DFT results

At the r²SCAN+SOC level, Zr3NbAl2C2 (P3m1) shows a DOS near EF (about ±0.4 eV) of 0.357 states/eV per atom. According to HSE06 hybrid DFT, LaYNi4Sn2(11-20) (P-6m2) (10.9 Å thin film) has a DOS near EF (about ±0.2 eV) of 0.586 states/eV per atom.